Simulation summary

formula	space group	method	line resistivity at 8 nm linewidth and 300 K (square cross-section) [micro-ohm cm]
In1 P1 Pd4 Pt1	P4/mmm, No. 123	PBEsol	30.8
C1 Zr3	P63/mmc, No. 194	PBEsol	53.5